Calculated properties

According to RPBE-D3//r2SCAN+rVV10, TaCl$_5$ adsorbed on H-terminated Ge(100)-(2×1) with one H per dimer atom (coverage 0.78 per nm², intact) (remark: not checked against measurements) has an E$_{slab}$+ads − E$_{slab}$ − E$_{ads}$,free of -0.82 eV.
According to PBEsol, magnesium on the silicon site in zinc blende Ge$_{0.5}$Si$_{0.5}$ (F$\bar{4}$3m) (ordered model, charge -2) has an isotropic on-site force constant of Mg of 8.1 eV/Å².
At the transition-state theory with Eckart tunneling on PW6B95-D3(BJ)//ωB97X-D3(BJ) level, Ir(acac)(CO)$_2$ + SiCl$_4$ → IrCl(CO)$_2$ + SiCl$_3$OC(CH$_3$)(CHC(CH$_3$)(O)) (ligand exchange, gas phase) (acac: acetylacetonate) (remark: not checked against measurements) shows a log10 k at 100 °C (high-pressure limit, k in cm³ molecule⁻¹ s⁻¹) of -28.5, a log10 k at 200 °C (high-pressure limit, k in cm³ molecule⁻¹ s⁻¹) of -25.8, a log10 k at 300 °C (high-pressure limit, k in cm³ molecule⁻¹ s⁻¹) of -24.0 and a log10 k at 400 °C (high-pressure limit, k in cm³ molecule⁻¹ s⁻¹) of -22.7.
According to r2SCAN, Cu on Ir's site at the antiphase boundary on (110) in IrAl (Pm-3m) (with a shift of 1/2[1-11], after sliding sideways from the ideal structure) (remark: not checked against measurements; the reference site may not be converged) has a segregation energy at the site closest to the fault plane (negative = bound) of -0.451 eV.
At the rev-vdW-DF2 level, (CH$_3$)$_3$CN adsorbed on Mo(110) with an O precoverage of 9.1 nm⁻² (1.75 nm² cell) (remark: this method missed its lab check on clean surfaces; the clean surface's cell may differ in width) shows a change in E$_{ads}$ with respect to the pristine surface (positive = less strongly bound) of 0.37 eV.
At the r2SCAN + T-matrix and Boltzmann transport level, an aluminum substitutional in elemental silicon (charge -1, no free-carrier scattering, 1e20 defects/cm³) (remark: this method missed its lab check on dopants that give free carriers) shows a κ$_{lat}$ at room temperature with boundary scattering (L = 20 nm) of 16.3 W/m-K, a κ$_{lat}$ at room temperature with boundary scattering (L = 100 nm) of 37.8 W/m-K and a κ$_{lat}$ at room temperature with boundary scattering (L = 1000 nm) of 73.6 W/m-K.
According to r2SCAN ΔSCF on r2SCAN+rVV10 geometries, a Mg atom (bonded to 5 O of the surface) of the adsorbed product of the step O-H* + O-Mg(C5H5)* → (O)2Mg* + CpH (earlier: MgCp2 binds at O-H and loses Cp as CpH) on a-InGaZnO$_4$ (6.9 OH/nm²) (coverage 0.86 per nm²) (remark: not checked against measurements; one small patch, and a learned potential made the glass; the surface is metastable, as it has a lower form; the product may have lower forms) has a core-level Mg 2p3/2 binding-energy shift (relative to Mg bonded to 10 C in gaseous MgCp2) of -1.49 eV, an initial-state part of the Mg 2p3/2 shift (relative to Mg bonded to 10 C in gaseous MgCp2) of -0.86 eV and a final-state (screening) part of the Mg 2p3/2 shift (relative to Mg bonded to 10 C in gaseous MgCp2) of -0.63 eV.
At the RPBE//rev-vdW-DF2 level, the reaction Ni(tmeda)Cl2* + SiCl3* → Ni(tmeda)Cl* + SiCl4* on Ni-terminated δ-Ni2Si(100) (axes b < a < c) (tmeda: tetramethylethylenediamine) (remark: this method puts whole depositions too far uphill) shows a reaction energy E$_{rxn}$, non-interacting separate adsorbates of 0.09 eV.
At the one-shot HSE06 on r2SCAN+rVV10 orbitals and geometries level, an isolated slab with 6 metal-atom layers built from bulk P21/c HfO$_2$ in the ($\bar{1}$11) orientation (2×1 cell, bare) (remark: not checked against measurements; the k-mesh can miss a band edge) shows an energy from the valence band maximum to the vacuum level (average of both surfaces) of 7.60 eV, an electron affinity averaged over both surfaces of 2.20 eV and a calculated bandgap energy (counting any surface states) of 5.40 eV.
According to RPBE//rev-vdW-DF2, surface decomposition of CH$_3$CH$_2$CHC* to CH$_3$CHCHC* + H* on the Si termination of CoSi$_2$(111) has a transition-state energy relative to the adsorbed reactant of 1.07 eV.
According to HSE06 on r2SCAN+rVV10 geometries, a freestanding ZrO$_2$ membrane with (111) faces and 3 cation layers, derived from the polar oIII polymorph (Pca2_1) (polar axis c, in-plane lattice relaxed, with areas as cut, bare, faces named by its polarization as cut) (remark: not checked against measurements; the film left that phase as it relaxed, and what it became depends on the search; the k-mesh can miss a band edge) has an ionization potential E$_{vac}$ − E$_{VBM}$ at the positively polarized surface of 8.14 eV, an ionisation potential at the negatively polarised face of 8.14 eV, an electron affinity (positive polarization face) of 2.50 eV, an electron affinity (EA) on the face with negative polarisation charge of 2.50 eV and a calculated bandgap energy (counting any surface states) of 5.64 eV.
According to ωB97M-V//ωB97X-D3(BJ), gaseous Fe(OAc)2⁺ (sextet, cation of: bis(acetato)iron) has an electronic energy gap (quartet minus sextet) of 0.23 eV.
At the LAK on r2SCAN geometries level, an O atom (neighbours Zn at 1.95 Å (which has 4 O), In at 2.14 Å (6 O), In at 2.17 Å (5 O), In at 2.19 Å (6 O); 2.89 Å from the defect) at an O vacancy holding two H (charge 0; as two H on metals; the missing O was bonded to 2 In and 1 Zn; nearest metals In at 2.1 Å, In at 2.1 Å, Zn at 2.2 Å, In at 3.2 Å and Zn at 3.2 Å) in amorphous In-Ga-Zn oxide (In:Ga:Zn = 5:1:3) (remark: such values missed their lab check; a learned potential made the glass) shows an oxygen-17 quadrupolar coupling C_Q of -1.80 MHz and an asymmetry η$_Q$ of the quadrupole coupling tensor of 0.59.
At the r2SCAN+rVV10 level, the reaction [C2H3O2]* + Mo(PhEt)2 → [C2H3O2]Mo(PhEt)* + PhEt (Mo(PhEt)2 = bis(ethylbenzene)molybdenum) at a full inhibitor layer of acetic acid (bound by AcOH + OH* → C2H3O2* + H2O; 3.4 per nm²) on a-SiO$_2$ (4.1 OH/nm²) (1.45 nm² cell) (remark: not checked against measurements; from a constrained structure, not a true saddle; one patch of a glass that a learned potential made; the slab has a lower form) shows a saddle-point energy relative to the isolated reactants of 1.37 eV and an E$_{TS}$ − E$_{IS}$, with the adsorbed state as initial state (IS) of 2.07 eV.
According to transition-state theory on rev-vdW-DF2//r2SCAN+rVV10, bis(ethylcyclopentadienyl)ruthenium adsorbed on OH-terminated a-WO$_3$ (4.1 OH/nm²) as a model for tungsten native oxide (1.46 nm² cell, gas at 10 Pa) (remark: not checked against measurements; one patch of a glass that a learned potential made) has a log10 θ$_{eq}$ of the intact molecule at 250 °C, neglecting reactions of -5.6.
According to PBEsol, tetragonal (P42/nmc) ZrO2 with Gd on 12.5% of the cation sites and compensating vacancies on 3.12% of the O sites (clamped to the polar phase's (001) plane at 0% biaxial strain, in its own lowest orientation, one quasi-random Zr28Gd4O62 cell) (remark: not checked against measurements; the tetragonal cell is distorted, and is tetragonal only on average) has a mean electronic dielectric constant of 5.35.
According to rev-vdW-DF2, an ordered monolayer of the alkyne C8H6 (R-C≡CH → RCC* + ½ H2, R = phenyl) on Ru(0001) (clean surface) (4.54 molecules per nm², 2 per cell) (remark: this kind of calculation missed its lab check; such tilts were far too large) has an average angle between the molecular tails and the surface normal of 17.5 degrees.
At the r2SCAN+rVV10 level, polar orthorhombic (Pca21) HfO$_2$ with Ce on 6.25% of the cation sites (stress-free, one quasi-random Hf30Ce2O64 cell, uniform polarization reversal with the polar and spacer layers swapping roles) (remark: not checked against measurements) shows an energy offset of the reversed-polarization state from the starting state, without dopant migration of 0.0 meV per formula unit and a ½ΔP on switching, c-axis component of 51.7 μC cm⁻².
According to harmonic transition-state theory on r2SCAN+rVV10//rev-vdW-DF2, H atom transfer from adsorbed CNH to the Si-terminated C54-TiSi$_2$(111) surface, leaving CN* (remark: the same calculation in rev-vdW-DF2 missed its lab check on barriers; the surface itself rearranges) has a log10(k$_1$/s⁻¹), forward step, T = 200 °C of 3.8, a log10(k$_1$/s⁻¹), forward step, T = 300 °C of 5.5, a log10(k$_1$/s⁻¹), forward step, T = 400 °C of 6.7 and a log10 of the reverse rate constant in s⁻¹ at 300 °C, per site at unit coverages of 4.7.
At the HSE06 level, Cu on Al's site in rhombohedral LaAlO3 (R-3c) (in its lowest form at each charge) (remark: rough, as the host's stress is far from linear; the supercell may bias an open shell's anisotropy; not checked against measurements) shows a defect level E(0/-1) − E$_v$, hydrostatic strain with ΔV/V₀ = -1.5% of 2.051 eV, a defect level E(0/-1) − E$_v$, hydrostatic strain with ΔV/V₀ = +1.5% of 1.863 eV, a (0/-1) charge transition level above the VBM at +2% biaxial strain in the (001) plane of 1.665 eV, a thermodynamic transition level (0/-1) relative to the valence band maximum, uniaxial stress along [100] giving -1% strain, energetically preferred orientation of 1.871 eV and a thermodynamic transition level (0/-1) relative to the valence band maximum, uniaxial stress along [100] giving +1% strain, energetically preferred orientation of 1.873 eV.
At the harmonic transition-state theory on r2SCAN+rVV10//rev-vdW-DF2 level, the reaction NO* → N* + O* on Sc/Si-terminated ScSi(010) (axes c < a < b) (remark: the same calculation in rev-vdW-DF2 missed its lab check on barriers) shows a log10(k$_1$/s⁻¹), forward step, T = 200 °C of 12.8, a log10(k$_1$/s⁻¹), forward step, T = 300 °C of 12.8 and a log10(k$_1$/s⁻¹), forward step, T = 400 °C of 12.8.
According to HSE06 (relaxed in HSE06) + transition-state theory with r2SCAN prefactors, V_O defect in amorphous Ga$_2$O$_3$ (180-atom sample no. 3) (remark: a learned potential made the glass; not checked against measurements) has a common logarithm of the defect's diffusion coefficient in cm² s⁻¹, charge state +2, 100 °C of -23.5, a common logarithm of the defect's diffusion coefficient in cm² s⁻¹, charge state +2, 200 °C of -19.0, a common logarithm of the defect's diffusion coefficient in cm² s⁻¹, charge state +2, 300 °C of -16.0 and a common logarithm of the defect's diffusion coefficient in cm² s⁻¹, charge state +2, 400 °C of -13.9.
At the HSE06 ΔSCF level, a Si atom (bonded to 3 O at 1.64 to 1.68 Å and 1 Si at 2.56 Å; 1.3 Å from the defect's centre; 3.8 Å into the amorphous Si4O5N2 from the interface) at an O vacancy (charge 0; 2.7 Å into the amorphous Si4O5N2 from the interface) in a stack of Si$_4$O$_5$N$_2$/Si(001) stack (remark: atoms' shifts narrowly missed their lab check; one small model of the interface; the frozen core made Si's shifts 12% too large in test molecules) shows a Si 2p core-level shift relative to the same atom in the defect-free structure of -0.76 eV.
According to ωB97X-D3(BJ), the gas-phase reaction NH3 + Si(OCH3)(OSiH3)3 → Si(OH)(OSiH3)3 + CH3NH2 (second reactant: a molecular model of a methoxy group; surface modeled: silica) has a ΔS$_{rxn}$ at 298 K and 1 bar of 14.7 J/(mol K) and a ZPE contribution to the enthalpy of reaction of 3.0 kJ/mol.
According to r2SCAN, zinc on the aluminum site in tetragonal copper dialuminide (I4/mcm) has a defect relaxation volume (192-site supercell) of -0.8 Å3, a d$_{min}$(defect–Cu) of 2.57 Å and a net atomic charge of the Zn defect atom from Bader analysis of -0.07 e.
At the ωB97M-V//ωB97X-D3(BJ) level, the gas-phase dissociation AlCl3(NCMe)⁻ → AlCl2(NCMe)⁻ (as loosely held pieces) + Cl (NCMe: acetonitrile) (remark: not checked against measurements) shows a dissociation energy at 0 K of 4.52 eV.
At the ωB97M-V/SMD//B3LYP-D4 with 12 explicit outer waters and a learned potential's vibrations level, the aqueous conversion of [AsO(OH)3] (tetrahedral, singlet) to [As(OH)5] (trigonal bipyramidal, singlet) (balanced by liquid water) (remark: not checked against measurements; unsure by about 10 kJ/mol) shows a standard Gibbs free energy change at 25 °C of 32.0 kJ/mol.
At the optB88-vdW//rev-vdW-DF2 level, an adsorbed layer of CH$_2$CHCH$_2$ on Si-terminated MnP-type RhSi(011), indexed with b < a < c (1.58 nm² cell) (remark: not checked against measurements; lies above a mixture of thinner and denser layers in rev-vdW-DF2) shows a mean reaction energy per adsorbate for forming the adlayer from CH$_4$(g) and H$_2$(g), at 6.9 nm⁻² of 2.88 eV.
At the r2SCAN+rVV10 level, a bilayer of MoSSe (Se-Mo-S from the bottom) on MoSe2 with its upper layer shifted 5/12 of the cell's long diagonal from AbA AbA stacking (sites lettered from the bottom, anions in capitals, strained to a common lattice, AbA BcB is at 1/3) (remark: not checked against measurements) shows a total energy referenced to the AbA BcB-stacked structure of 7.87 meV per unit cell, an interlayer spacing d (between the facing atomic planes) of 3.345 Å and an electrostatic potential difference (vacuum above minus vacuum below) of -756.6 mV.
At the ωB97M-V//PBE0-D3(BJ) level, the gas-phase reaction TiH(NMe2)3 → Ti(NMe2)2 + HNMe2 (remark: not checked against measurements; unsure, as CCSD(T) disagrees) shows a heat of reaction at 298 K (ΔH, negative if exothermic) of 235.9 kJ/mol, a Δ$_r$G (298 K, 1 bar) of 180 kJ/mol, a Δ$_r$G (500 K, 1 bar) of 142 kJ/mol and a Δ$_r$G (700 K, 1 bar) of 106 kJ/mol.
At the scalar-relativistic CCSD(T) level, a single gas-phase pair of neutral Mg and Te atoms (lowest electronic state found, relative to the separate atoms) (remark: not checked against measurements; the basis may hold a barely bound electron too tightly) shows an interatomic potential at 0.4 Å of 2236.4 eV.
According to transition-state theory on r2SCAN+rVV10, the reaction O-H* + GaMe3 → O-GaMe2* + CH4 (GaMe3 = trimethylgallium) at a full inhibitor layer of aniline (bound by aniline + OH* → C6H6N* + H2O; 4.5 per nm²) on a-Al$_2$O$_3$ (7.2 OH/nm²) (1.11 nm² cell, gas at 10 Pa) (remark: not checked against measurements; one patch of a glass that a learned potential made; the slab has a lower form; with estimated vibrations) has an Arrhenius parameter E$_a$ for the rate constant from the adsorbed state at 250 °C of 1.31 eV, a log10 of the attempt frequency for reaction from the adsorbed state in s⁻¹ at 250 °C of 8.5, a log10 of the forward rate constant from the adsorbed state (s⁻¹) at 250 °C of -4.1, a log10 of the back-reaction rate constant in s⁻¹ at 250 °C of 2.2 and a decadic logarithm of the reaction probability per incident molecule at 250 °C of -17.2.